Computed values

| compound | space group | case | method | density of states within about 0.4 eV of the Fermi level [states/eV per atom] |
|---|---|---|---|---|
| Ca2IrCuN | P4/mmm | point defect Sb_Ir, 1 of 6 replaced | r2SCAN-L | 0.333 |
| PtPb3Bi | P42/mnm | In substituting for Bi, 1 in 8 | SCAN+rVV10 | 0.407 |
| Sc2AuAg3 | P4mm | Ga substituting for Au, 1 in 4 | r2SCAN+SOC | 0.305 |
| Cu2AgSn3Sb3 | R3 | - | r2SCAN | 0.416 |